{"compound": "monoclinic Cu3PS4", "space_group": "#6", "system": "-1.6% equibiaxial strain in (001)", "method": "rVV10", "electronic density of states near the Fermi level (within about 0.2 eV) [states/eV per atom]": 0.391}
{"compound": "bcc In", "method": "PBE+D3", "electronic density of states near the Fermi level (within about 0.2 eV) [states/eV per atom]": 0.498, "⟨vF⟩ [10⁵ m/s]": 14.01}
{"compound": "CdHgTe2", "space_group": "P-6m2", "system": "at 1 GPa", "method": "DFT (PBE)", "remark": "doubtful", "electronic density of states near the Fermi level (within about 0.2 eV) [states/eV per atom]": 0.257}
{"compound": "tetragonal SnSi2", "space_group": "#139", "method": "SCAN", "electronic density of states near the Fermi level (within about 0.2 eV) [states/eV per atom]": 0.443, "⟨vF⟩ [10⁵ m/s]": 12.66}
{"compound": "monoclinic NbPtSe4", "space_group": "#10", "method": "DFT (PBE)", "electronic density of states near the Fermi level (within about 0.2 eV) [states/eV per atom]": 0.610}
{"compound": "cubic GeNiSi", "space_group": "#216", "system": "(001) biaxial strain, ε∥ = +2%, ε⊥ = 0", "method": "DFT (PBEsol)", "electronic density of states near the Fermi level (within about 0.2 eV) [states/eV per atom]": 0.346, "⟨vF⟩ [10⁵ m/s]": 7.542, "E_strain [meV/atom]": 9.797, "mean in-plane stress σ∥ (positive = tensile) [GPa]": 5.493}
{"compound": "TlGaBi2", "space_group": "P4/mmm", "system": "at 3 GPa", "method": "DFT (PBE)", "remark": "doubtful", "electronic density of states near the Fermi level (within about 0.2 eV) [states/eV per atom]": 0.434}
{"compound": "monoclinic Co4NbZrSi4", "space_group": "#12", "method": "DFT (PBEsol)", "electronic density of states near the Fermi level (within about 0.2 eV) [states/eV per atom]": 0.499}
{"compound": "hexagonal TiAs", "space_group": "#194", "method": "DFT (PBE)", "electronic density of states near the Fermi level (within about 0.2 eV) [states/eV per atom]": 0.471}
{"compound": "monoclinic ordered Sn0.5Si2Ge1.5C", "space_group": "#8", "system": "uniaxially strained by +1% along [001]", "method": "GFN1-xTB (tight binding)", "electronic density of states near the Fermi level (within about 0.2 eV) [states/eV per atom]": 0.027, "E_strain [meV/atom]": 0.968, "uniaxial stress (tension positive) [GPa]": 1.716}
{"compound": "trigonal ordered Ta1.5Nb0.5CN", "space_group": "#156", "system": "uniaxial ε_[0001] = +2%, ε⊥ = 0", "method": "DFT (PBE)", "electronic density of states near the Fermi level (within about 0.2 eV) [states/eV per atom]": 0.600, "E_strain [meV/atom]": 6.638, "uniaxial stress (tension positive) [GPa]": 7.797}
{"compound": "trigonal Pt3SSe3Te2", "space_group": "#156", "method": "DFT (PBE)", "remark": "doubtful", "electronic density of states near the Fermi level (within about 0.2 eV) [states/eV per atom]": 0.293}
{"compound": "tetragonal TiAg2", "space_group": "#139", "system": "pressure: 9 GPa", "method": "AM05", "electronic density of states near the Fermi level (within about 0.2 eV) [states/eV per atom]": 0.970, "⟨vF⟩ [10⁵ m/s]": 3.981}
{"compound": "cubic YHg", "space_group": "#221", "system": "+1% equibiaxial strain in (001)", "method": "vdW-DF-cx", "electronic density of states near the Fermi level (within about 0.2 eV) [states/eV per atom]": 1.163, "⟨vF⟩ [10⁵ m/s]": 3.096, "E_strain [meV/atom]": 1.301, "mean in-plane stress σ∥ (positive = tensile) [GPa]": 0.810}
{"compound": "TiWRu2", "space_group": "P4/mmm", "method": "MS2", "electronic density of states near the Fermi level (within about 0.2 eV) [states/eV per atom]": 0.652, "⟨vF⟩ [10⁵ m/s]": 4.786}
{"compound": "cubic K2CuGaH6", "space_group": "#225", "system": "pressure: 3 GPa", "method": "revPBE", "electronic density of states near the Fermi level (within about 0.2 eV) [states/eV per atom]": 0.116}
{"compound": "orthorhombic ordered Ta0.5Nb0.5C", "space_group": "#26", "system": "lattice fixed to that of TaNbN2", "method": "DFT (PBE)", "electronic density of states near the Fermi level (within about 0.2 eV) [states/eV per atom]": 0.594}
{"compound": "PdZrP2", "space_group": "P4/nmm", "method": "DFT (PBE)", "electronic density of states near the Fermi level (within about 0.2 eV) [states/eV per atom]": 0.531}
{"compound": "tetragonal Cd7Si", "space_group": "#123", "system": "uniaxially strained by -0.5% along [001]", "method": "DFT (PBEsol)", "electronic density of states near the Fermi level (within about 0.2 eV) [states/eV per atom]": 0.348, "uniaxial stress (tension positive) [GPa]": -0.354}
{"compound": "cubic InScO3", "space_group": "#221", "method": "DFT (PBEsol)", "electronic density of states near the Fermi level (within about 0.2 eV) [states/eV per atom]": 0.501}
{"compound": "orthorhombic ordered Zr0.5Ti0.5TaSi2", "space_group": "#25", "method": "DFT (PBE)", "electronic density of states near the Fermi level (within about 0.2 eV) [states/eV per atom]": 0.490}
{"compound": "monoclinic CoNi2Cu", "space_group": "#10", "system": "uniaxially strained by -2.4% along [010]", "method": "DFT (r2SCAN)", "electronic density of states near the Fermi level (within about 0.2 eV) [states/eV per atom]": 0.869, "⟨vF⟩ [10⁵ m/s]": 3.317, "spin polarisation near the Fermi level [%]": -67.32, "maximum local spin moment [μ_B]": 1.921}
{"compound": "Cu", "method": "PW91", "electronic density of states near the Fermi level (within about 0.2 eV) [states/eV per atom]": 0.288, "⟨vF⟩ [10⁵ m/s]": 11.12}
{"compound": "orthorhombic SnTe", "space_group": "#63", "method": "rev-vdW-DF2", "remark": "doubtful", "electronic density of states near the Fermi level (within about 0.2 eV) [states/eV per atom]": 0.031}
{"compound": "hexagonal AuLi", "space_group": "#194", "method": "DFT (PBE)", "electronic density of states near the Fermi level (within about 0.2 eV) [states/eV per atom]": 0.254, "⟨vF⟩ [10⁵ m/s]": 8.257}
{"compound": "Ca2HfMnBi4", "space_group": "P-4m2", "method": "RPBE", "electronic density of states near the Fermi level (within about 0.2 eV) [states/eV per atom]": 0.556, "spin polarisation near the Fermi level [%]": -52.02, "maximum local spin moment [μ_B]": 3.865}
{"compound": "monoclinic IrPt2NiSi4", "space_group": "#6", "system": "+1% equibiaxial strain in (010)", "method": "LAK", "electronic density of states near the Fermi level (within about 0.2 eV) [states/eV per atom]": 0.226}
{"compound": "hexagonal Cr3Fe3Ir2", "space_group": "#187", "method": "DFT (PBEsol)", "electronic density of states near the Fermi level (within about 0.2 eV) [states/eV per atom]": 1.004}
{"compound": "1T-PdSe2", "system": "pressure: 3 GPa", "method": "DFT (LDA)", "electronic density of states near the Fermi level (within about 0.2 eV) [states/eV per atom]": 0.428}
{"compound": "orthorhombic TiWSi4", "space_group": "#38", "method": "DFT (PBEsol)", "electronic density of states near the Fermi level (within about 0.2 eV) [states/eV per atom]": 0.560}
{"compound": "Sr2MoVO6", "space_group": "P4/mmm", "method": "SCAN", "electronic density of states near the Fermi level (within about 0.2 eV) [states/eV per atom]": 0.344}
{"compound": "HfTiN2", "space_group": "P4/mmm", "method": "vdW-DF", "electronic density of states near the Fermi level (within about 0.2 eV) [states/eV per atom]": 0.445, "⟨vF⟩ [10⁵ m/s]": 6.860}